Within r2SCAN+SOC, Se-site S (S_Se) (site 1 of 2) in hexagonal ScSe (scandium monoselenide) (P63/mmc, #194) (1 in 16) (remark: doubtful: it includes the strain energy of another functional's geometry) is found to have a substitutional energy of -0.8 eV.

Nb-site Ti (Ti_Nb) (site 2 of 2) in triclinic niobium trisulfide (1 in 8) was studied in HSE06+D3(BJ) (remark: doubtful: the cell isn't fully relaxed), where its substitutional energy equals -0.3 eV.

Au substituting for Pt (11-fold site) in LaPt6Ge3Si (P-6m2) (1 in 18) was studied in DFT (PBEsol), where its substitutional energy equals 1.1 eV.

Within r2SCAN+D3(BJ), As substituting for Ta in 2H-TaSe2 (P63/mmc) (1 in 8) is found to have a substitutional energy of 3.6 eV.

S-site Se (Se_S) (site 3 of 3) in hexagonal MgLa3AlS7 (P63, #173) (1 in 14) was studied in PET-OMat-S (machine-learned potential), where its substitutional energy equals 0.4 eV.

Within BEEF-vdW, Sn-site Al (Al_Sn) (site 2 of 4) in monoclinic La3Ru2Sn7 (P2/m, #10) (1 in 14) (remark: doubtful: it includes the strain energy of another functional's geometry) is found to have a substitutional energy of 0.3 eV.

Re substituting for Ta in TaTe4 (C2/c) (1 in 6) was studied in HSE06 hybrid DFT (remark: doubtful: it includes the strain energy of another functional's geometry), where its substitutional energy equals 2.0 eV.

Ga-site Ge (Ge_Ga) (site 2 of 2) in triclinic ordered AgCd0.5Zn1.5GaS4 (P1, #1) (1 in 4) was studied in DFT (PBEsol), where its substitutional energy equals 1.9 eV.